First-principles data

Compound  System  Theory  Remark  Result
Σ67 (337)[1-10] symmetric tilt grain boundary in diamond-cubic C  -  HSE  not checked against measurements; a lower structure may exist  grain boundary energy 3.364 J/m²
SiO₂(101) (α-cristobalite, single SiOH: 4.9 nm⁻²)  N atom (in a molecule with no bond to the surface; bonded to 2 C and Si; accepting an H bond from O) of intact adsorbed SiH(NMe2)3, surface concentration Γ = 0.61 nm⁻²  PBEsol ΔSCF on r2SCAN+rVV10 geometries  its lab check passed, but had no case like this  core-level N 1s binding energy (from the vacuum level of the adsorbate-free surface, calibrated to one measured line) 404.25 eV